First-principles data

- MgHgZn₂O₄ (magnesium mercury zinc oxide) [Pmm2]: PBEsol (remark: without LO-TO splitting) highest phonon wavenumber at q = 0 (without LO–TO splitting) 544 1/cm
- NaAuBaTe₂ (sodium gold barium telluride) [P2/c]: optPBE-vdW volume 36.5 A^3/atom
- Mo3Pb [Pm-3n]: PBEsol E_f 0.40 eV atom⁻¹
- YHAt₂ [P6₃/mmc]: HSE06+D3 calculated min. direct gap 3.582 eV